Task: estimate the HISS result for FeCo2InGa3 (space group C2/m).
Answer: net magnetic moment μ 0.83 μ_B/atom

Task: estimate the HSE06 result for CrTiSi3C5 (space group P3m1) (+0.5% biaxial strain in the (0001) plane).
Answer: net magnetic moment μ 0.20 μ_B/atom